[rev-vdW-DF2] decomposition of Co(CO)4* to Co(CO)3* + CO* on N(CH3)2-covered Co/Si-terminated CoSi(100) at 2.6 N(CH3)2/nm², lateral cell area: 1.17 nm² (remark: the barrier may be too high, as the path starts above the reactants' lowest state; the saddle is mainly another motion than the bond's breaking): Co-C distance in the transition state (breaking bond) = 1.82 Å, magnitude of the transition state's imaginary frequency (rigid slab) = 91 cm-1, net Bader charge on the adsorbate in the transition state = -0.86 e, zero-point correction to the forward barrier = -0.03 eV